With r²SCAN+D4, we obtain for the (11-20) surface plane of Ba2AuN [No. 160] (4.0 Å thick film) a specific surface energy of 0.37 J/m^2.
With DFT (r2SCAN), we obtain for the (10-10) surface plane of Hf2N [No. 164] (8.3 Å thick film) a specific surface energy of 2.79 J/m^2.
With hybrid DFT (HSE06), we obtain for the (100) surface plane of BaY2NiO5 [No. 71] (7.5 Å thick film) (remark: not the ground state) a specific surface energy of 1.17 J/m^2.
Calculations on the (110) surface plane of MgNiN [No. 123] (6.6 Å thick film) with hybrid DFT (HSE06) (remark: doubtful: it includes the strain energy of another functional's geometry) yield a specific surface energy of 0.80 J/m^2.
Calculations on the (11-20) surface plane of MgCd2SSe2 [No. 156] (9.7 Å thick film) with DFT-PBEsol yield a specific surface energy of 0.70 J/m^2.
Calculations on the (0001) surface of RhCu3Ga3 [P63/m] (6.2 Å film) with DFT-PBEsol yield a specific surface energy of 1.24 J/m^2.
Calculations on the (100) surface plane of Cs2VCl4Br2 [No. 139] (11.0 Å thick film) with MACE-MPA-0 (machine-learned potential) yield a specific surface energy of 0.06 J/m^2.
With DFT-PBEsol, we obtain for the (110) surface plane of SrRh2SiGe [No. 129] (6.3 Å thick film) a specific surface energy of 1.25 J/m^2.
With PET-MAD-S 1.6+D3(BJ) (machine-learned potential), we obtain for the (100) surface plane of ordered GaAs0.5Sb0.5 [No. 31] (10.4 Å thick film) a specific surface energy of 0.73 J/m^2.
With DFT-PBEsol, we obtain for the (100) surface plane of CaAu2Si2 [No. 139] (8.6 Å thick film) a specific surface energy of 1.03 J/m^2.
Calculations on the (110) surface plane of HfZrCSi [No. 123] (12.5 Å thick film) with SevenNet-0 (machine-learned potential) yield a specific surface energy of 0.81 J/m^2.
With DFT (r2SCAN), we obtain for the (101) surface plane of LaRhGeO [No. 129] (11.1 Å thick film) a specific surface energy of 1.38 J/m^2.